DFT results

| Formula | Space group | Theory | Remark | Formation enthalpy [eV atom⁻¹] |
|---|---|---|---|---|
| CaSc2TiP4 | P2/m | vdW-DF-cx | doubtful: it includes the strain energy of another functional's geometry | -1.3 |